Formula, Symmetry, System, Theory, Theoretical electronic band gap [eV]
TaFeSi, "Pnma, #62", "(100) surface, 6.1 Å film", HSE06 hybrid DFT, 0.00